Calculated properties

PbSnSSe [P2/m], (010) plane strained biaxially by -0.8%; r2SCAN+rVV10+SOC; volume 26.1 Å³/atom
LiAgF2 [R-3m]; HSE; volume 12.3 Å³/atom
CaMg2Se3 [Immm]; r²SCAN; volume 22.4 Å³/atom
KLi2P [R-3m]; PET-OMAD-S+D3(BJ) (machine-learned potential); volume 20.0 Å³/atom